Computed values

CuYGe2 (space group No. 11)
functional: DFT-r2SCAN
nearest neighbours (Cu–Ge): 2.44 Å
nearest neighbours (Ge–Ge): 2.50 Å
nearest neighbours (Y–Ge): 2.93 Å

ThFe2Ge2 (space group I4/mmm)
functional: DFT-r2SCAN
nearest neighbours (Fe–Ge): 2.43 Å
nearest neighbours (Th–Ge): 3.19 Å

SrNbRuAs2 (space group I-4m2)
functional: DFT-r2SCAN
nearest neighbours (Nb–As): 2.56 Å
nearest neighbours (Ru–As): 2.56 Å
nearest neighbours (Sr–As): 3.31 Å

Al5Mn2Sc (space group No. 139)
functional: DFT-r2SCAN
nearest neighbours (Mn–Al): 2.59 Å
nearest neighbours (Sc–Al): 2.81 Å

In2S3 (space group No. 109)
functional: r2SCAN+rVV10
nearest neighbours (In–S): 2.41 Å

Sc3Pd2PtGa3 (space group P-62m)
functional: DFT-r2SCAN
nearest neighbours (Pt–Ga): 2.61 Å
nearest neighbours (Pd–Ga): 2.66 Å
nearest neighbours (Sc–Pd): 2.80 Å

Th2RuCl2 (space group R-3m)
functional: r2SCAN+rVV10
nearest neighbours (Th–Ru): 2.82 Å
nearest neighbours (Th–Cl): 3.01 Å

Ga2RbCsAs2O7 (space group No. 44)
functional: DFT-r2SCAN
nearest neighbours (As–O): 1.77 Å
nearest neighbours (Ga–O): 1.80 Å
nearest neighbours (Cs–O): 2.91 Å
nearest neighbours (Rb–O): 3.14 Å

C12H8N2O4Se (space group No. 15)
functional: r2SCAN+rVV10
nearest neighbours (C–H): 1.08 Å
nearest neighbours (O–N): 1.23 Å
nearest neighbours (C–C): 1.38 Å
nearest neighbours (C–Se): 1.91 Å

AgZrSc2 (space group No. 123)
functional: DFT-r2SCAN
nearest neighbours (Sc–Ag): 2.99 Å
nearest neighbours (Sc–Zr): 3.21 Å

GaZr2N (space group No. 166)
functional: DFT-r2SCAN
nearest neighbours (Zr–N): 2.27 Å
nearest neighbours (Zr–Ga): 2.91 Å

YCu2GeSi (space group I4mm)
functional: DFT-r2SCAN
nearest neighbours (Cu–Si): 2.36 Å
nearest neighbours (Ge–Si): 2.40 Å
nearest neighbours (Y–Ge): 3.07 Å

Mg5Ag4Zn2 (space group P-1)
functional: DFT-r2SCAN
nearest neighbours (Ag–Zn): 2.63 Å
nearest neighbours (Mg–Ag): 2.77 Å

AlY6Si2 (space group No. 71)
functional: DFT-r2SCAN
nearest neighbours (Si–Si): 2.37 Å
nearest neighbours (Y–Si): 2.87 Å
nearest neighbours (Y–Al): 3.11 Å

Sn3La8Te4S (space group No. 166)
functional: r2SCAN+rVV10
nearest neighbours (La–S): 3.12 Å
nearest neighbours (La–Sn): 3.18 Å
nearest neighbours (La–Te): 3.26 Å

Pd4ZrHf2As4 (space group No. 6)
functional: DFT-r2SCAN
nearest neighbours (Pd–As): 2.48 Å
nearest neighbours (Hf–As): 2.63 Å
nearest neighbours (Zr–As): 2.75 Å

AlAuAg2Y4 (space group No. 166)
functional: DFT-r2SCAN
nearest neighbours (Y–Ag): 3.04 Å
nearest neighbours (Y–Au): 3.06 Å
nearest neighbours (Y–Al): 3.16 Å

Ag3YCa2 (space group No. 123)
functional: DFT-r2SCAN
nearest neighbours (Y–Ag): 3.09 Å
nearest neighbours (Ca–Ag): 3.19 Å

ordered ScHf1.5Zr0.5N3 (space group No. 12)
functional: DFT-r2SCAN
nearest neighbours (Hf–N): 2.22 Å
nearest neighbours (Sc–N): 2.26 Å
nearest neighbours (Zr–N): 2.29 Å

Tl2ZnMnBr6 (space group I4)
functional: r2SCAN+U+rVV10
nearest neighbours (Zn–Br): 2.47 Å
nearest neighbours (Mn–Br): 2.55 Å
nearest neighbours (Tl–Br): 3.37 Å

C12H18CdN10O10P2 (space group No. 2)
functional: r2SCAN+rVV10
nearest neighbours (P–O): 1.50 Å
nearest neighbours (Cd–O): 2.29 Å

C12H34Cl2N4O2P2Pt (space group No. 2)
functional: r2SCAN+rVV10
nearest neighbours (H–O): 0.98 Å
nearest neighbours (N–H): 1.02 Å
nearest neighbours (H–C): 1.09 Å
nearest neighbours (N–C): 1.33 Å
nearest neighbours (C–P): 1.81 Å
nearest neighbours (Pt–C): 2.02 Å

YRh2Ir (space group R-3m)
functional: DFT-r2SCAN
nearest neighbours (Rh–Rh): 2.60 Å
nearest neighbours (Rh–Ir): 2.61 Å
nearest neighbours (Y–Rh): 3.01 Å
nearest neighbours (Y–Ir): 3.02 Å

ScCuFr2Cl6 (space group No. 225)
functional: r2SCAN+rVV10
nearest neighbours (Sc–Cl): 2.51 Å
nearest neighbours (Cu–Cl): 2.57 Å
nearest neighbours (Fr–Cl): 3.59 Å